First-principles data

[PET-OMat-S (machine-learned potential)] NiCo2SiGe in P-6m2: volume per atom = 12.4 A^3/atom
[GGA-PBE] ScInGaAlN4 in P2/m: volume per atom = 10.7 A^3/atom